Calculated properties

- β-silicon nitride, Ta at an interstitial site (Ta$_{\mathrm{i}}$), charge +2, spin 3/2, about S6 symmetry, nucleus: N with 3 Si at 1.72 to 1.74 Å, 3.28 Å from the atom with the most spin, mean of 6 alike: DD-PBE0 on HSE06 geometries ¹⁴N isotropic hyperfine coupling constant 1.57 MHz, nitrogen-14 anisotropic hyperfine parameter (A∥ − a)/2 0.46 MHz, ¹⁴N nuclear quadrupole coupling constant -2.30 MHz, Voronoi spin population of the atom 0.035 electrons